| compound | case | method | remark | Mo 3d5/2 core-electron binding energy (CEBE) from EF on a scale anchored to one measured line [eV] | ΔEB(Mo 3d5/2) relative to the substrate line [eV] |
|---|---|---|---|---|---|
| clean Mo(110) surface | Mo atom (in C12H11Mo; bonded to H and 9 C, and to 3 Mo of the surface) of reacted Mo(C6H6)2 (split into C12H11Mo (on Mo) and H (on Mo)), coverage 0.89 per nm² | RPBE ΔSCF on r2SCAN+rVV10 geometries | its lab check passed, but had no case like this; other products may be lower; less sure for a transition metal in a compound | 227.94 | 0.04 |